r2SCAN meta-GGA predicts that SnSi5C6 (P3m1) (at 3 GPa) has a calculated band gap of 1.0 eV.
PBE+U predicts that NaFeMo2O8 (sodium iron double molybdate) (C2/c) has a largest spin moment on one atom of 4.340 μB.
GGA-PBEsol predicts that InAuNiZr2 (Cmmm) has a volume of 18 Å³/atom.
WC gives NiCuRu2 (Pmmm) a density of states within about 0.2 eV of the Fermi level of 1.130 states/eV per atom and a mean Fermi velocity of 3.356 10⁵ m/s.
PW91+SOC gives simple cubic antimony a mean Fermi velocity of 15.14 10⁵ m/s.
GFN1-xTB (tight binding) predicts that Sn7Si (P-43m) has a shear modulus (Hill average) of 20.51 GPa, a Young's modulus (Hill average) of 55.30 GPa, an elastic constant C11 of 78.09 GPa, an elastic constant C12 of 51.95 GPa, an elastic constant C44 of 27.75 GPa and a Poisson's ratio (Hill average) of 0.348.
GGA-PBEsol gives WCuBa2O6 (P4/mmm) (P4/mmm order with 67% unlike pairs) (remark: doubtful) a density of states within about 0.4 eV of the Fermi level of 0.241 states/eV per atom and an energy relative to the Fm-3m order of 44.86 meV/atom.
RPBE predicts that HgCdSTe (R3m) has a volume of 33 Å³/atom.